First-principles data

Calculations on the band of the Si-O stretch of OH bonded to Si (mixed with the bend of OH bonded to Si; motion of the slab's own bonds; the higher in wavenumber of 2 such; one mode per cell) at the reacting site after the step O-H* + Si(nPr)Cl3 → O-Si(nPr)Cl2* + HCl on SiO2 (amorphous, surface OH: 4.1 nm⁻²) (1.5 nm² cell) with PBEsol (remark: not checked against measurements; one small patch, and a learned potential made the glass; the product may have lower forms) yield an infrared intensity (per cell, field normal to the surface) of 1.2 km/mol.

Calculations on the short-circuited Ru(0001)/Pca2_1-HfO2(111)/Ru(0001) heterostructure (6 cation planes thick, hcp Ru strained to fit the film, abrupt single-domain model, polarization counted from cubic fluorite, with 1/2 N added for each outermost cation at its top interface, polarized away from the top interface) with PBEsol with a finer k-mesh on r2SCAN+rVV10 geometries (remark: the same calculation in HSE06 missed its lab check) yield an electron barrier (interface that the polarization points away from) of 2.17 eV, an electron barrier (interface that the polarization points toward) of 2.01 eV, a hole barrier (interface that the polarization points away from) of 2.18 eV and a hole barrier (interface that the polarization points toward) of 2.35 eV.

With r2SCAN, we obtain for the recoil ejection of H from the surface of Si0.5Ge0.5(100) with Si-bonded OH and Ge-bonded H on each dimer, placed on alternate sides of the row (kick along the outward normal to the H atom, which has 1 H-Ge bond to the surface and lies 0.64 Å below the highest atom, 1.22 nm² cell at 0 K) (remark: not checked against measurements) a frozen-atom removal energy (to take neutral H far away with every atom frozen) of 3.15 eV.

With LAK on r2SCAN geometries, we obtain for an O atom (bonded to 2 In and 1 Ga; 3.11 Å from the defect) at interstitial H (charge -1; as H on metal; nearest metals Zn at 1.7 Å, Zn at 2.0 Å, In at 2.4 Å, In at 2.8 Å and Ga at 3.6 Å) in a-In–Ga–Zn–O with cation ratio In:Ga:Zn = 2:3:1 (remark: such values missed their lab check; a learned potential made the glass; usually not the lowest form at this charge; includes a lasting rearrangement of the glass) a quadrupole coupling C_Q of ¹⁷O of 5.32 MHz.